With TASK, we obtain for oxygen vacancy near the a-HfO₂/a-In₃GaZn₂O₈ interface (0.0 Å into the amorphous HfO2 from interface 2) (remark: one site in one model; one charge is only metastable; includes a wider rearrangement of the stack; a lower structure may be missing; the same calculation in HSE06 missed its lab check) a trap energy E_T − E_V for the +2/0 transition, with respect to the a-In₃GaZn₂O₈ valence band of 2.48 eV.

Calculations on an O vacancy with added H near the interface of amorphous Al2O3 on amorphous In3GaZn2O8 (1.3 Å into the amorphous In3GaZn2O8 from interface 1) with HSE06 (remark: one site in one model; one charge is only metastable; the passivant doesn't stay bonded at the defect; includes a wider rearrangement of the stack; this method missed its lab check) yield a trap energy E_T − E_V for the +3/+2 transition, with respect to the a-In₃GaZn₂O₈ valence band of 3.43 eV.